First-principles data

Pt2 S1 Se7 Ti2 (space group P3m1) by rev-vdW-DF2 => N(E) within ~0.4 eV of E_F 0.348 states/eV per atom
Y4ScSe4 (space group I4/m) by r²SCAN => length of lattice vector a 8.830 angstrom, lattice parameter c 5.715 angstrom
In2Al3PSb4 (space group Imm2), As substituting for Sb (site 2 of 4), 1 in 20 by DD-RSH-CAM => calculated widest band gap in the vicinity of the Fermi level 0.919 eV, calculated occupied-unoccupied gap 0.919 eV
Cl3 I1 N1 V1, sulfur at the chlorine position (S(Cl)) (site 3 of 3) in a sheet, 16.7% S by HISS (remark: doubtful) => vacuum work function 7.31 eV
As5 Be8 P1 Rb2 (space group P2/m) by PBEsol => average volume per atom 17.3 Å³ per atom
Nb4 Pt1 (space group Fmmm) by r²SCAN => length of lattice vector a 3.493 angstrom, cell parameter along the b axis 4.359 angstrom, lattice parameter c 22.83 angstrom, density 10.83 g cm⁻³, mean NN distance 2.773 angstrom, minimum nearest-neighbour distance 2.759 angstrom
Ru1 Sc2 Zn4(100) (space group P4/nmm), 10.0 Å film by r2SCAN+SOC => vacuum work function 4.07 eV
D022 NbPd3 (space group I4/mmm), Zr substituting for Pd (site 1 of 2), 1 in 27 by r²SCAN => N(E) within ~0.4 eV of E_F 0.524 states/eV per atom
Br4 F2 Rb2 V1(101) (space group I4/mmm), 11.6 Å film by HSE06 => maximum local spin moment 0.759 μ_B
Ir1 Rh2 Zn1(100) (space group I4/mmm), 3.8 Å film by PBEsol+DMFT => largest long-lived d-shell local moment in the paramagnetic state 0.155 μ_B, instantaneous d-shell moment (maximum over sites) 1.264 μ_B, quasiparticle mass enhancement factor m*/m_b 1.166
Zr₂Si (dizirconium silicide) (space group I4/mcm) by r2SCAN+rVV10 => N(E) within ~0.4 eV of E_F 0.524 states/eV per atom
Ga3 Pd1 Sr2 (space group P-6m2) by LDA (remark: doubtful: it includes the strain energy of another functional's geometry) => ΔE_f -0.57 eV per atom
Au3Sb2 (space group Ibam), As substituting for Sb, 1 in 12 by LDA => N(E) within ~0.4 eV of E_F 0.425 states/eV per atom
Zr6CuGaGe (space group P-6) by PET-OMat-S (machine-learned potential) => bulk elastic modulus 105 GPa
hexagonal-diamond Ge (space group P63/mmc), Ni substituting for Ge, 1 in 48 by PBEsol (remark: doubtful) => net spin magnetization integrated over the cell 0.221 μ_B, maximum local spin moment 0.053 μ_B
Li2SrSe2 (space group P-3m1) by SG4 => lowest optical phonon frequency at Γ (imaginary shown as negative) 100.9 cm-1, average high-frequency dielectric constant 5.016, directionally averaged long-wavelength refractive index 2.240, birefringence (n_e − n_o) -0.003
Au1 Ga1 Se2 (space group P4₂/m), arsenic at the selenium position (AsSe), 1 in 16 by r²SCAN => energy of substitution 1.78 eV
Fe3 W1(111) (space group Pm-3m), 6.2 Å film by LDA (remark: doubtful) => specific surface energy 3.34 J/m^2
Cl2 Hg1 O2 Pb1 Sn1 (space group Cm) by PBEsol => aggregate shear-wave velocity V_S 1.411 km/s, Debye temperature from elastic constants 169.5 K
Co1 Cr1 La2 O6 (space group R-3), neutral lanthanum monovacancy (VLa), 40-atom cell by PBEsol => net spin magnetization integrated over the cell 9 μ_B, maximum local spin moment 1.881 μ_B
W2Ru5Ir (space group I4/mmm), Pt substituting for Ir, 1 in 4 by PBEsol => N(E) within ~0.4 eV of E_F 0.757 states/eV per atom
FeMn2Co3Pt4 (space group Amm2) by r²SCAN => ΔE_f -0.24 eV per atom
TaNb3Mo (space group P-1), (010) surface, 10.3 Å film by PBEsol => specific surface energy 2.70 J/m^2
famatinite Cu₃SbS₄ (space group I-42m), indium at the antimony position (InSb), 1 in 4 by PBEsol => N(E) within ~0.4 eV of E_F 0.410 states/eV per atom
Gd3Au3Bi4 (space group I-43d), Sn substituting for Bi, 1 in 16 by r²SCAN => maximum local spin moment 7.094 μ_B
Bi2 Hg1 Sn1(110) (space group Fm-3m), 13.5 Å film by HSE06 => vacuum work function 4.06 eV
Al2 C2 Hf3 Nb1 (space group P3m1), zinc at the aluminum position (ZnAl) (next to 6 Al, 3 Hf and 3 Nb), 1 in 8 by HSE06 => N(E) within ~0.4 eV of E_F 0.288 states/eV per atom
Ba6 F1 O5 (space group C2/m), selenium at the oxygen position (SeO) (site 2 of 3), 1 in 15 by MACE-MPA-0 (machine-learned potential) => energy of substitution 2.48 eV
Fe1 Mn2 Ni1(100) (space group I-4m2), 7.0 Å film by PBEsol (remark: doubtful) => specific surface energy 3.37 J/m^2
Cd2 Mg1 Se5 Zn2 (space group R3m), neutral interstitial selenium (Seᵢ), 40-atom cell, from the pure elements by LDA (remark: doubtful: it includes the strain energy of another functional's geometry) => formation energy 1.38 eV
Al1 Co2 Cu2 (space group R-3m) by PBEsol => length of lattice vector a 2.554 angstrom, lattice parameter c 29.71 angstrom, density 8.068 g cm⁻³, mean NN distance 2.452 angstrom, minimum nearest-neighbour distance 2.420 angstrom
Pt4 S6 Se1 Te1 (space group P3m1), neutral sulfur monovacancy (VS) (site 2 of 6), 36-atom cell by LDA => N(E) within ~0.4 eV of E_F 0.245 states/eV per atom